| crystal | functional | Abbe number | spread of the absorption onset energy E$_{onset}$ between polarisations [eV] | ε$_{∞}$ (IPA) | photovoltaic efficiency limit for an absorber thickness of 500 nm [%] | abs. coeff. (589 nm) [per μm] |
|---|---|---|---|---|---|---|
| boron subarsenide (B$_{6}$As) | r²SCAN+rVV10 with independent particles and HSE06's gap | 24.4 | 0.28 | 7.21 | 0.1 | 0.00 |